Crystal & Case & Method & Remark & Result \\
\hline
N-terminated rock-salt TiN(111) / hcp Ru(0001) junction & stacking from bottom to top, 7:9 coincidence cell, strain ≤ 1.2%, close-packed rows rotated by 19° from one crystal to the next & r²SCAN & an idealized interface & net areal charge density σ$_{Bader}$ of the lower TiN -4.6 e/nm²; electrons lost per unit area by the upper Ru (Bader analysis, negative if gained) 4.6 e/nm² \\
the Ti-terminated rock-salt TiN(111) / fcc Rh(111) junction & listed from the bottom up, matched at 7:9 surface cells, strained by up to 0.9%, each crystal's close-packed rows turned from the last one's by 19° & r²SCAN & an idealized interface & net areal charge density σ$_{Bader}$ of the lower TiN 7.9 e/nm²; electrons lost per unit area by the upper Rh (Bader analysis, negative if gained) -7.9 e/nm² \\
the rock-salt TiN(001) / fcc Ir(111) junction & listed from the bottom up, matched at 11:16 surface cells, strained by up to 1.8%, each crystal's close-packed rows turned from the last one's by 4° & r²SCAN & an idealized interface; a lower structure may exist & net areal charge density σ$_{Bader}$ of the lower TiN 3.9 e/nm²; electrons lost per unit area by the upper Ir (Bader analysis, negative if gained) -3.9 e/nm² \\